## rutile GeO2 [P42/mnm], Si on Ge's site next to a vacancy of Ge, charge -3, spin 1/2, about C1 symmetry, nucleus: Ge with 6 O at 1.74 to 1.95 Å, 1.93 Å from the atom with the most spin
r2SCAN on HSE06 geometries results
remark: the isotropic part lacks core polarization
a_iso(⁷³Ge): 9.75 MHz
uniaxial part (A∥ − A_iso)/2 of the Ge-73 hyperfine tensor: 0.30 MHz

## alpha-Ge, C–vacancy complex (C_Ge–V_Ge), at the measured lattice, charge -1, spin 1/2, about Cs symmetry, nucleus: Ge with 4 Ge at 2.44 to 2.48 Å, 3.55 Å from the atom with the most spin, mean of 2 alike
r2SCAN on HSE06 geometries results
remark: sensitive to the k-mesh; rough, as it's sensitive to the k-mesh; the isotropic part lacks core polarization
a_iso(⁷³Ge): -14.9 MHz
uniaxial part (A∥ − A_iso)/2 of the Ge-73 hyperfine tensor: -2.86 MHz